With PBEsol+D3, we obtain for indium aluminum nitride (In2AlN3) (space group No. 156) (+1% biaxial strain in the (0001) plane) a hole conductivity effective mass (directional harmonic mean) of 0.254 m_e, a strain energy of 2.191 meV/atom and a direction-averaged in-plane stress σ_ip (positive for tension) of 2.500 GPa.